Computed values

With HSE06 ΔSCF on r2SCAN+rVV10 geometries, we obtain for a C atom (bonded to 3 C and Pt) of intact adsorbed Pt(MeCp)Me3 on bare amorphous InGaZnO4 substrate (coverage 0.86 × 10¹⁴ cm⁻²) (remark: its lab check passed, but had no case like this; one small patch, and a learned potential made the glass) a BE(C 1s) relative to E_vac of the surface prior to adsorption (single-line experimental calibration) of 291.21 eV.
With HSE06-D3(BJ)//r2SCAN+rVV10, we obtain for (2,4-dimethylpentadienyl)(ethylcyclopentadienyl)ruthenium adsorbed on model SiOCH: methylated a-SiO2, 2.8 Si-CH3 nm⁻², 1.4 OH nm⁻² (lateral cell area: 1.45 nm²) (remark: not checked against measurements; one patch of a glass that a learned potential made; the slab may have a lower form) a molecular adsorption energy (negative if bound) of -1.04 eV.